Computed values

| compound | space group | method | result |
|---|---|---|---|
| magnesium zinc sulfide (Mg6ZnS7) | R-3m, rhombohedral | SevenNet-0 (machine-learned potential) | G_VRH 32.75 GPa; VRH Young's modulus 85.39 GPa; elastic stiffness coefficient c11 123.3 GPa; elastic stiffness coefficient c12 52.21 GPa; elastic stiffness coefficient c13 42.50 GPa; elastic stiffness coefficient c33 132.4 GPa |
| K2BaGeO4 | I-4, tetragonal | DFT (PBEsol) | G_VRH 6.91 GPa; VRH Young's modulus 19.60 GPa; isotropic Poisson ratio (VRH) 0.418; longitudinal sound velocity vl (polycrystalline) 3.663 km s⁻¹; transverse elastic wave velocity in the polycrystal 1.372 km s⁻¹ |
| YbZrS2F2 | P4mm, tetragonal | SevenNet-0 (machine-learned potential) | G_VRH 46.49 GPa; VRH Young's modulus 122.2 GPa; elastic stiffness coefficient c11 164.9 GPa; elastic stiffness coefficient c12 66.41 GPa; elastic stiffness coefficient c13 85.13 GPa; elastic stiffness coefficient c33 186.5 GPa |
| FeIr2Ni | P-6m2 | PET-OMat-S (machine-learned potential) | G_VRH 120.9 GPa; VRH Young's modulus 317.7 GPa; elastic stiffness coefficient c11 493.9 GPa; elastic stiffness coefficient c12 187.1 GPa; elastic stiffness coefficient c13 183.9 GPa; elastic stiffness coefficient c33 460.3 GPa |